DFT results

MoCo<sub>2</sub>B<sub>4</sub>(001) surface [No. 71], 6.2 Å thick film
functional: r2SCAN
work function: 5.08 eV

Sc<sub>4</sub>InGa<sub>3</sub>N<sub>8</sub> [No. 10]
functional: r2SCAN
formation energy: -1.08 eV/atom

MnZnOS [No. 156]
functional: PBE
lattice constant a: 3.651 Å
lattice constant c: 5.819 Å
density: 4.163 g/cm³
mean distance to the nearest neighbour: 2.112 Å
shortest distance between two atoms: 1.999 Å

Pb<sub>2</sub>Sc<sub>2</sub>Se<sub>5</sub> [No. 164]
functional: rev-vdW-DF2
lattice constant a: 4.051 Å
lattice constant c: 16.75 Å

MgSiN<sub>2</sub>(11-20) surface [No. 166], 4.2 Å thick film
functional: PBEsol
electron affinity: 3.54 eV

AgAlTe<sub>2</sub> [No. 6], cadmium at the silver position (Cd<sub>Ag</sub>) (site 3 of 4), doped with 12.5% cadmium
functional: PBEsol
density of states within about 0.4 eV of the Fermi level: 0.468 states/eV per atom

BiSbSe<sub>2</sub>Te [No. 160], sheet, 2-layer slab
functional: optB88-vdW
electron affinity: 4.89 eV

Sr<sub>2</sub>OS [No. 166]
functional: HSE06@PBE
calculated band gap: 3.64 eV

Fe<sub>2</sub>CoNiB<sub>2</sub> [No. 42]
functional: PBE
volume: 8.9 Å³/atom

HfZrO<sub>4</sub>(100) surface [No. 4], 10.1 Å thick film
functional: HSE06
electron affinity: 3.19 eV

MnPSe<sub>3</sub> [No. 148], sheet, 2-layer slab
functional: r²SCAN+rVV10
remark: not the ground state
ionization energy: 5.11 eV

Sn<sub>3</sub>Ge<sub>2</sub>Si [No. 156], arsenic at the tin position (As<sub>Sn</sub>) (next to 3 Ge and 1 Sn), substituted fraction x = 1/12
functional: PBE
density of states within about 0.4 eV of the Fermi level: 0.139 states/eV per atom

Li<sub>2</sub>AuNiO<sub>4</sub>(100) surface [No. 119], 10.8 Å thick film
functional: r2SCAN
remark: doubtful: it includes the strain energy of another functional's geometry
surface energy: 0.39 J/m2

MnAu2Al [Fm-3m], (110) surface, 6.8 Å film
functional: LDA (VWN)
density of states within about 0.2 eV of the Fermi level: 0.508 states/eV per atom
spin polarisation near the Fermi level: -22.21 %
largest spin moment on one atom: 4.019 μB

Zr<sub>4</sub>TaC<sub>5</sub> [No. 139]
functional: PBE
density of states within about 0.2 eV of the Fermi level: 0.200 states/eV per atom

NiPtF6 [R-3], neutral Pt-on-Ni antisite, 32-atom cell, from the pure elements
functional: PBEsol
formation energy: 3.55 eV

Ta<sub>3</sub>B<sub>2</sub> [No. 127], neutral boron vacancy (V<sub>B</sub>), 30-atom supercell
functional: PBE
density of states within about 0.4 eV of the Fermi level: 0.365 states/eV per atom

Hf3N2O3 [Cmcm], Nb substituting for Hf (next to 2 N and 4 O), 1 in 12
functional: r2SCAN
calculated widest gap near the Fermi level: 2.564 eV
calculated gap between filled and empty levels: 0.460 eV

SiSn [No. 156]
functional: PET-MAD-S 1.6 (machine-learned potential)
volume: 27.3 Å³/atom

Ta [Im-3m], (111) surface, 10.4 Å film
functional: PBEsol
surface energy: 2.99 J/m2
experiment: Ta (Im-3m): mean surface energy 2.5 J/m² (solid at melting point)

CrCl<sub>3</sub> [No. 153], sheet, 2-layer slab
functional: rev-vdW-DF2
mean distance to the nearest neighbour: 2.342 Å
height between the outermost atoms: 8.859 Å
mean spacing of the layers: 6.190 Å

CuAu2 [C2/c], (001) surface, 9.1 Å film
functional: EAM (force field)
surface energy: 1.28 J/m2

Al<sub>3</sub>P<sub>2</sub>As [No. 8]
functional: SevenNet-0+D3(BJ) (machine-learned potential)
formation energy: -0.54 eV/atom

MoReSe<sub>4</sub> [No. 8], sheet, 1-layer
functional: rev-vdW-DF2
remark: doubtful: it includes the strain energy of another functional's geometry
formation energy: -0.30 eV/atom